HSE06 predicts that CsTbZnTeSe2 (Cmcm) (remark: 4f levels left out) has a calculated least direct gap of 2.76 eV, a calculated band gap with spin-orbit coupling of 2.51 eV and a calculated least direct gap with spin-orbit coupling of 2.58 eV.